When α-PbO [P4/nmm] is calculated with DFT (LDA), the calculated electronic band gap is 0.97 eV. In the lab, PbO (P4/nmm) shows a band gap of 1.9 eV (tetragonal, indirect).
We ran DFT-PBE on VWC2 [Pmm2] (-0.75% biaxial strain parallel to (100)) and found that its cell volume per atom is 9.8 Å³ per atom.
We ran DFT-PBE on a 2D slab of WReS3Se (fixed NbWS3Se cell) (remark: doubtful) and found that its work function φ is 4.37 eV.
When Mo2TaCN2 [P-6m2] is calculated with PET-OMAD-S (machine-learned potential), the E_f is -0.74 eV per atom.